Simulation summary

| compound | system | functional | remark | areal density of contacts from the film's O to the electrode's Mo [per nm²] | shortest length of contacts from the film's O to the electrode's Mo [Å] | mean length of contacts from the film's O to the electrode's Mo [Å] | areal density of contacts from the film's Zr to the electrode's Mo [per nm²] | shortest length of contacts from the film's Zr to the electrode's Mo [Å] | mean length of contacts from the film's Zr to the electrode's Mo [Å] |
|---|---|---|---|---|---|---|---|---|---|
| shorted metal-ferroelectric-metal structure of Pca2_1 Hf0.5Zr0.5O2(001) with Mo(110) as top and bottom electrodes | 4 cation planes thick, ordered alloy, bcc Mo strained to fit the film, abrupt single-domain model, polarization counted from cubic fluorite, at the interface that the polarization points away from | r2SCAN+rVV10 | not checked against measurements | 18.9 | 2.06 | 2.19 | 13.9 | 2.92 | 3.41 |